## monoclinic ZrO2, complex formed by a Hf-for-Zr substitution and a Ge-for-Zr substitution, charge -1, spin 1/2, about C1 symmetry, nucleus: Ge with 3 O at 1.84 to 1.87 Å, part of the defect and with the most spin
r2SCAN on HSE06 geometries results
remark: this charge is never the stable one; the isotropic part lacks core polarization
isotropic ⁷³Ge hyperfine coupling a: -1032 MHz
axial ⁷³Ge hyperfine coupling b (A∥ = a + 2b): -15.2 MHz

## O-vacancy–H complex, i.e. one H sitting in V_O, in a-In2O3 (150 atoms per supercell), site mean
DD-PBE0 results
remark: a learned potential made the glass; not checked against measurements
reaction energy per H of filling the vacancy from H2 gas (negative if favourable) (charge 0 when empty and +1 when filled, Fermi level at the conduction band minimum): -0.61 eV
reaction energy per H of filling the vacancy from H2 gas (negative if favourable) (charge +2 when empty and +1 when filled, Fermi level at the conduction band minimum): 0.25 eV